With DFT (PBEsol), we obtain for Pd₈Ti (I4/mmm) an enthalpy of formation of -0.36 eV atom⁻¹.
With hybrid DFT (HSE06), we obtain for a substitutional Ni impurity at the Co site in CoIrW₂ (P4/mmm) (1 out of 8) a substitution energy E_sub of -0.59 eV.
Calculations on a (110) slab of IrPtSc₂ (P4/mmm) (thickness t = 6.8 Å) with hybrid DFT (HSE06) yield an E_vac − EF of 3.97 eV.
Calculations on a (010) film of Zr2O (about 8 Å thick, with Ti for the outermost Zr) with DFT (PBEsol) yield an average nearest-neighbor distance ⟨dNN⟩ of 2.166 Å, a separation of the outermost nuclei along the surface normal of 6.698 Å and a substituent–host NN distance in the slab of 2.039 Å.